Crystal  Space group  Method  Real part of the dielectric function at 633 nm  Dielectric loss factor ε″ at 633 nm wavelength
Pd8SnGe2  Immm, orthorhombic  r2SCAN  -7.2  20